Simulation summary

r2SCAN+rVV10 predicts that a tetragonal P4mm PbTiO$_{3}$(001) ferroelectric capacitor with Pt(001) electrodes under short-circuit boundary conditions (17 cation planes thick, ending in TiO2, fcc Pt strained to fit the film, abrupt single-domain model, with Al in place of all the outermost cations at its top interface, polarized toward the top interface, planes counted from the interface that the polarization points away from) (remark: not checked against measurements) has an electronic density of states D(E$_{F}$) in cation layer 13 of 0.0089 per eV per cation, an electronic density of states D(E$_{F}$) in cation layer 14 of 0.0017 per eV per cation, an electronic density of states D(E$_{F}$) in cation layer 15 of 0.19 per eV per cation, an electronic density of states D(E$_{F}$) in cation layer 16 of 0.032 per eV per cation and an electronic density of states D(E$_{F}$) in cation layer 17 of 0.0019 per eV per cation.